DFT-PBE gives GePb₂Si₅ (Cmm2) (with the lattice vectors of Sn₂GeSi₅) a density of states N(E) averaged over approximately EF ± 0.2 eV of 0.062 states/eV per atom. SCAN gives ReS₂Se₂W (P3m1) (P = 1.5 GPa) a density of states N(E) averaged over approximately EF ± 0.2 eV of 0.429 states/eV per atom. PBE+D3 gives B₂InSb₃ (Imm2) (remark: doubtful) a density of states N(E) averaged over approximately EF ± 0.2 eV of 0.083 states/eV per atom. r2SCAN+rVV10 gives GeN₂Zn (P6̄m2) (remark: doubtful: the k-mesh, or the interpolation on it, may be too coarse) a density of states N(E) averaged over approximately EF ± 0.2 eV of 0.320 states/eV per atom. DFT (LDA) gives CuNi₃ (Pm3̄m) (P = 8 GPa) (remark: doubtful) a density of states N(E) averaged over approximately EF ± 0.2 eV of 1.213 states/eV per atom and a spin polarisation near the Fermi level of -38.27 %. DFT-PBE gives CuNi (P6̄m2) (remark: doubtful) a density of states N(E) averaged over approximately EF ± 0.2 eV of 0.821 states/eV per atom. DFT-PBEsol predicts that Hg4P (R-3m) has a density of states N(E) averaged over approximately EF ± 0.2 eV of 0.454 states/eV per atom. TPSS predicts that AsCaCo₂P (I4mm) has a density of states N(E) averaged over approximately EF ± 0.2 eV of 0.512 states/eV per atom, a spin polarisation near the Fermi level of 29.01 % and a maximum spin magnetic moment on a single atom of 0.580 μ_B. DFT-PBE gives SbSe (Fm-3m) a density of states N(E) averaged over approximately EF ± 0.2 eV of 0.722 states/eV per atom and a ⟨vF⟩ of 10.94 10⁵ m/s. LDA (VWN) gives SSe₂V₂ (P3̄m1) (P = 4 GPa) a density of states N(E) averaged over approximately EF ± 0.2 eV of 0.702 states/eV per atom and a maximum spin magnetic moment on a single atom of 0.000 μ_B. DFT-PBE predicts that Cr₂HfN₃ (I4/mmm) (with the lattice vectors of HfTi₂N₃) has a density of states N(E) averaged over approximately EF ± 0.2 eV of 0.302 states/eV per atom, a spin polarisation near the Fermi level of 24.15 % and a maximum spin magnetic moment on a single atom of 2.695 μ_B. DFT (LDA) gives CoAgAl2 (P4/mmm) (-1% uniaxial strain along [001]) a density of states N(E) averaged over approximately EF ± 0.2 eV of 0.487 states/eV per atom, a ⟨vF⟩ of 4.482 10⁵ m/s, a spin polarisation near the Fermi level of -4.46 % and a maximum spin magnetic moment on a single atom of 0.308 μ_B. DFT-PBE predicts that CaCoNiP₂ (I4̄m2) (uniaxial strain ∥ [001]: +2.4%) has a density of states N(E) averaged over approximately EF ± 0.2 eV of 0.692 states/eV per atom, a spin polarisation near the Fermi level of -34.13 % and a maximum spin magnetic moment on a single atom of 0.645 μ_B. TPSS gives HfMo₂ (Fd3̄m) a density of states N(E) averaged over approximately EF ± 0.2 eV of 0.524 states/eV per atom. DFT-PBEsol predicts that AsMnSbV (P3m1) (P = 2 GPa) has a density of states N(E) averaged over approximately EF ± 0.2 eV of 0.793 states/eV per atom, a ⟨vF⟩ of 2.222 10⁵ m/s, a spin polarisation near the Fermi level of -13.29 % and a maximum spin magnetic moment on a single atom of 2.554 μ_B. DFT-PBE predicts that GaIn₄Sb₅ (R3m) (P = 1.5 GPa) (remark: doubtful) has a density of states N(E) averaged over approximately EF ± 0.2 eV of 0.027 states/eV per atom.